Calculated properties

* MgZn<sub>3</sub>Se<sub>4</sub> (P-43m), magnesium-site tungsten, alloy with ordered site occupancies: HSE06 hybrid DFT distance from the W atom to its nearest neighbour, Se (charge +2) 2.43 Å, displacement of the W atom from the lattice site (charge +2) 0.02 Å, distance from the W atom to its nearest neighbour, Se (charge +1) 2.49 Å, displacement of the W atom from the lattice site (charge +1) 0.15 Å, distance from the W atom to its nearest neighbour, Se (charge 0) 2.55 Å, displacement of the W atom from the lattice site (charge 0) 0.01 Å
* cristobalite-like GeSe2 (I-42d), interstitial W: r²SCAN+rVV10 distance from the W atom to its nearest neighbour, Se (charge -3) 2.45 Å, distance from the W atom to its nearest neighbour, Se (charge -4) 2.43 Å